Formula, Symmetry, System, Functional, Remark, Quadrupole coupling constant e²qQ/h of ⁴³Ca [MHz], Asymmetry parameter η, Atomic spin population (Voronoi partitioning) [electrons], Ns↑ − Ns↓ in the atom's PAW sphere [electrons], d-projected spin magnetization within the atom's PAW sphere [electrons]
monoclinic zirconium dioxide, "P21/c, monoclinic", "chlorine-on-oxygen substitution complexed with a calcium-on-zirconium substitution, charge 0, spin 1/2, on the O site with 3 Zr at a mean 2.09 Å, about C1 symmetry, nucleus: Ca with 6 O at 2.17 to 2.44 Å and 1 Cl at 2.59 Å, part of the defect, 2.31 Å from the atom with the most spin", HSE06, this charge is never the stable one, -2.08, 0.61, -0.002, -0.001, -0.001